{"formula": "Pd4CuIn", "sg": "C2/m", "case": "(010) surface, 7.6 Å film", "xc": "PBEsol", "work function [eV]": 4.85}
{"formula": "sodium cobalt fluoride NaCoF3", "sg": "Pnma, orthorhombic", "case": "(100) facet, 5.6-Å-thick slab", "xc": "r2SCAN", "remark": "not the ground state", "largest local magnetic moment (spin contribution) [μ_B]": 2.614}
{"formula": "HgCdSeTe", "sg": "R3m", "case": "neutral Te-on-Hg antisite, 28-atom cell, from the pure elements", "xc": "WC", "remark": "doubtful: it includes the strain energy of another functional's geometry", "formation energy [eV]": 1.84}
{"formula": "NaSO2Br", "sg": "P21/m", "case": "(010) surface, 5.5 Å film", "xc": "LDA", "ionization potential [eV]": 6.59}
{"formula": "barium gold gallium silicide BaAu2GaSi", "sg": "Cmme, orthorhombic", "case": "Pd at the Au position (Pd_Au) (4-fold site), sublattice concentration 1/12", "xc": "PET-OMat-S (machine-learned potential)", "ΔE_sub [eV]": -0.34}
{"formula": "AgBiF4", "sg": "I41md", "xc": "PBEsol", "ΔEf [eV/atom]": -1.85}
{"formula": "dimagnesium silicide", "sg": "Fm-3m, cubic", "case": "Zr at the Mg position (Zr_Mg), sublattice concentration 1/32", "xc": "N12-SX", "remark": "doubtful: the moment doesn't fit the electron count, so bands are partly filled on this k-mesh", "theoretical largest energy gap near the Fermi level [eV]": 0.362, "theoretical electronic gap between occupied and empty levels [eV]": 0.000, "total magnetic moment per cell [μ_B]": 0.750, "largest local magnetic moment (spin contribution) [μ_B]": 0.143, "lab value": "undoped Mg2Si (antifluorite, Fm-3m): band gap 0.77 eV (0 K, indirect)"}
{"formula": "lutetium scandium iridium oxide Lu5ScIrO12", "sg": "P1, triclinic", "xc": "r2SCAN", "isotropic aggregate VS [km s⁻¹]": 2.874, "Debye temperature from elastic constants [K]": 411.8}